At the PBEsol0 level, F6GaInMn [P312] (biaxially strained by +1.5% in the (0001) plane) shows a maximum site-projected spin moment of 4.463 Bohr magnetons, a strain energy Es of 2.214 meV atom⁻¹ and a mean biaxial stress (tension positive) of 1.456 GPa. According to TPSS, InAlMo2O8 [P-3m1] (+1% biaxial strain in the (0001) plane, other dimensions held) has a calculated smallest valence-to-conduction band gap at the same k-point of 3.382 eV. According to N12, Nb2NiPt [I4/mmm] has a formation energy per atom of -0.39 eV per atom. According to GGA-PBEsol, Mo3Rh [Pm-3n] has a bulk modulus of 285 GPa. At the PET-OMAD-S (machine-learned potential) level, Al2GaInO6 [R-3] (-0.5% [0001] uniaxial strain) shows a mean atomic volume of 10.6 A^3/atom. At the mBEEF level, F7KSc2 [Cmmm] shows a calculated energy band gap of 6.54 eV. According to HSE06+D3(BJ), Y4Se3SCl4 [Fmm2] (+2.25% shear strain between [100] and [001]) has a lowest ω_opt(Γ) (< 0 if imaginary) of 59.96 cm⁻¹. According to r²SCAN, CuHf2Rh [P4/mmm] has a theoretical density of 12.81 g/cm^3, an average nearest-neighbor distance ⟨dNN⟩ of 2.799 Å, a unit cell dimension a of 3.227 Å, a unit-cell parameter c of 6.512 Å and an average distance from the Cu site to its 14 nearest neighbors of 2.984 Å. According to M05-2X, Au2S [Pn-3m] has a calculated smallest valence-to-conduction band gap at the same k-point of 5.332 eV. At the r²SCAN level, Cl4LiNa3 [Imm2] shows an average bond length from Na to its 5 closest atoms of 2.721 Å. According to r²SCAN, Al2Pd [P-62m] has a mean atomic volume of 15.0 A^3/atom. According to HSE, Al2As2BP [P3m1] (pressurized to 12 GPa) has a calculated energy band gap of 1.01 eV.